Calculated properties

HSE06 gives Sr2HgSnTe4 in P4/mmm a total magnetic moment per atom of 0.00 μ_B/atom.

r²SCAN+U gives Li2Ni3AsO8 in R-3 a ρ of 4.87 g/cm^3 and a formation energy with respect to competing phases of 15 meV atom⁻¹.